Simulation summary

δ-GaSe [P63mc] by r²SCAN+rVV10 → average electron effective mass 0.29 m₀; vs expt.: GaSe (hexagonal, P63/mmc): electron mass = 1.6 m_e (along c)
C12H8CuI2N2O4 [P21/c] by r²SCAN+rVV10 → average electron effective mass 49.00 m₀
CuNbO3 [Pnma] by r²SCAN → average electron effective mass 0.60 m₀
C10H11BrO2 [P21] by r²SCAN+rVV10 → average electron effective mass 5.10 m₀